Simulation summary

crystal	space group	case	functional	remark	result
gas-phase reaction Ni(acac)2 → Ni(CH3C(O)CHCO)(acac) + CH3	-	acac: acetylacetonate	RPBE//PBE0-D3(BJ)	not checked against measurements; a ground state's spin is unsure	reaction enthalpy Δ_rH at T = 298 K 255.1 kJ mol⁻¹
hexagonal La2O3	P-3m1	nickel atom occupying a lanthanum lattice site	DFT-HSE06	a further charge may be stable; this method missed its lab check	lowest value of q among the stable charge states -3 e
initially bare rutile TiO2(110), after replacing 1.7 O per nm² by 2 Cl each	-	1.15 nm² cell	r2SCAN+rVV10	a rebuilt layer, which a real surface needn't reach; sensitive to the slab's thickness	highest occupied energy level in the top half of the slab with respect to vacuum -8.20 eV; CBM of the slab's upper half vs. vacuum -5.88 eV
wurtzite Al0.67Sc0.33N(0001) thin-film capacitor with its top and bottom Ir(110) electrodes shorted together	-	8 cation planes thick, ordered alloy with zigzag chains of the rarer cation, fcc Ir strained to fit the film, abrupt single-domain model, planes counted from the interface that the polarization points away from	r2SCAN+rVV10	not checked against measurements	mean Bader charge per cation in cation plane 7 2.22 e; mean Bader charge per cation in cation plane 8 2.16 e
surface-hydroxylated m-HfO2(-111) (2.3 OH_t and 2.3 OH_br per nm²)	-	O atom (bonded to C, and to Hf of the surface; O-C 1.18 Å, O-surface Hf 2.43 Å) of intact adsorbed CoCp(CO)2, coverage 0.76 per nm²	HSE06 ΔSCF on r2SCAN+rVV10 geometries	not checked against measurements; a bond of the surface opens; less sure, as electrons probably drifted into a level that the hole pulls down	core-level O 1s binding-energy shift (relative to O bonded to C in gaseous CoCp(CO)2) -0.98 eV
gaseous GeH2(NMe2)2	-	-	PBE0-D3(BJ)	-	r(Ge-H) between the central atom and the ligand 1.539 Å; r(Ge-N) between the central atom and the ligand 1.826 Å; q_IAO of the central Ge 0.89 e; atoms-in-molecules (AIM) charge of the central Ge atom 1.81 e
reaction ScCp3(g) + 63/5 Al(CH3)2Cl(g) → Al3Sc(s) + 33/10 AlCp(g) + 63/10 Al(CH3)Cl2(g) + 3/2 H2(g) + 87/5 CH3(g)	-	-	rev-vdW-DF2	this method missed its lab check, putting depositions too far uphill	electronic energy of reaction 36.90 eV; reaction free energy at 200 °C with each gas at 1 bar 26.02 eV; reaction free energy at 300 °C with each gas at 1 bar 24.15 eV; reaction free energy at 400 °C with each gas at 1 bar 22.30 eV
gaseous Ga(O2CH)3	-	name: tris(formato)gallium	binary-encounter-Bethe (BEB) theory on Hartree-Fock orbitals with an ωB97M-V threshold	not checked against measurements	electron collisional ionisation rate coefficient in a Maxwellian plasma with kT_e = 2 eV 1e-16 m³/s; electron collisional ionisation rate coefficient in a Maxwellian plasma with kT_e = 3 eV 1.2e-15 m³/s; electron collisional ionisation rate coefficient in a Maxwellian plasma with kT_e = 5 eV 1.1e-14 m³/s; electron collisional ionisation rate coefficient in a Maxwellian plasma with kT_e = 10 eV 7.2e-14 m³/s